Calculated properties

We ran r2SCAN on cleavage through a sheet of interstitial F in the (100) plane of molybdenum (Im-3m) (1 F per 4 primitive in-plane unit cells (planar density 2.52 × 10¹⁴ cm⁻²), electrically neutral cell, fracture plane between layers 1.58 Å apart, F inside the crystal before fracture) (remark: r2SCAN probably overstates the clean faces' magnetism) and found that its QTAIM atomic charge q(F) is -0.82 e, its closest F-Mo contact is 2.023 Å and its dilation normal to the plane of the sheet is 0.22 Å.

When a surface F atom (bonded to Hf; 0.5 Å below the adsorbate-free surface's top heavy atom) beside intact adsorbed W(CO)6 on fluorinated m-HfO2(-111) slab with 18.3 F atoms per nm² of surface (coverage = 0.76/nm2) is calculated with r2SCAN on r2SCAN+rVV10 geometries (remark: the surface is metastable, as it has a lower form; a bond of the surface opens), the ground-state partial charge on F from Bader analysis is -0.68 e and the q_Bader(F) with the core hole (hole charge included) is 0.04 e.

When a F interstitial in molybdenum monophosphide (P-6m2) (most stable position, F coordination: 3 Mo + 6 P) is calculated with r2SCAN, the QTAIM atomic charge q(F) is -0.76 e and the volume of the F atom's Bader basin is 7.5 Å3.

We ran r2SCAN on r2SCAN+rVV10 geometries on an F atom (bonded to C; one of 4 alike) of intact adsorbed hexafluorobutadiene on bare anatase TiO2(101) (coverage 0.86 per nm²) (remark: at best metastable, as a reacted form is lower) and found that its ground-state partial charge on F from Bader analysis is -0.65 e, its q_Bader(F) with the core hole (hole charge included) is 0.07 e, its Bader electrons gained by the adsorbate upon core-hole creation (overestimates the charge transfer) is 0.08 and its initial-state ΔBE(F 1s) range across like atoms (max − min) is 0.11 eV.